La3AuO (Pnma) | HSE06 (remark: without scattering by electrons; metallic, and in good metals electrons carry most of the heat; the lattice part leaves out scattering by electrons, so may be too high) | κ_lat (a axis, 300 K, HSE06 BTE) 1.63 W/m·K | lattice thermal conductivity along the b axis at 300 K from the Boltzmann transport equation with HSE06 1.50 W/m·K | phonon thermal conductivity along c at 300 K from Boltzmann transport calculations with the HSE06 hybrid functional 1.58 W/m·K | mean phonon thermal conductivity κph at 300 K for isotopically pure material (Boltzmann transport, HSE06) 1.57 W/m·K | phonon thermal conductivity in the direction of highest conductivity at 300 K from HSE06 Boltzmann transport calculations 1.63 W/m·K
Ta3C2 (Immm), (001) surface | r²SCAN | surface energy γ 2.31 J/m2